Formula & Space group & Functional & Result \\
\hline
Cu$_{3}$Pb$_{2}$B$_{4}$O$_{11}$ & P2/c & DFT (r2SCAN) & electron effective mass along [010] 25 mₑ; electron m* at 3° relative to the c axis 32 mₑ \\
Al$_{6}$VHf & P4/mmm & DFT (r2SCAN) & ρ × λ (worst axis) 40.5 ×10⁻¹⁶ Ω m²; spin polarisation of the current -4 % \\
TiIrSn & Cm & DFT (r2SCAN) & nearest-neighbour bond length d(Ti–Ir) 2.58 Å; nearest-neighbour bond length d(Ir–Sn) 2.63 Å \\
Rh$_{2}$Ca$_{6}$N & P2$_{1}$/c & DFT (r2SCAN) & EFG tensor eigenvalue V$_{zz}$ for Rh 3.25 ×10²¹ V/m²; EFG asymmetry parameter η at the Rh site 0.53; EFG tensor eigenvalue V$_{zz}$ for N 0.80 ×10²¹ V/m²; EFG asymmetry parameter η at the N site 0.62; N quadrupolar coupling constant C$_{Q}$ (absolute value) 0.395 MHz; highest-frequency N NQR line 0.357 MHz \\